First-principles data

| crystal | symmetry | system | theory | result |
|---|---|---|---|---|
| In5P2AsSb2 | I-4m2 | - | DFT (r2SCAN) | cell length a 4.388 angstrom; c 31.00 angstrom |
| Au7 Ba2 Bi1 | P$\bar{4}$m2 | Cd-for-Bi substitution, 1 in every 4 substituted | DFT (r2SCAN) | cell length a 4.555 angstrom; c 12.12 angstrom; average distance from the dopant site to its 8 nearest neighbors 2.967 angstrom; change in average atomic volume -0.532 % |
| barium bismuthate | P$\bar{1}$ | Sn-for-Bi substitution (site 2 of 2), 1 in every 6 substituted | DFT (PBEsol) | cell length a 6.075 angstrom; b 6.079 angstrom; c 6.095 angstrom; average distance from the dopant site to its 6 nearest neighbors 2.091 angstrom; change in average atomic volume -2.255 % |
| MgAg2GeO4 | I-4 | Ga substituting for Mg, 1 in 4 | DFT (r2SCAN) | cell length a 5.101 angstrom; c 8.457 angstrom; average distance from the dopant site to its 4 nearest neighbors 1.849 angstrom; change in average atomic volume 0.175 % |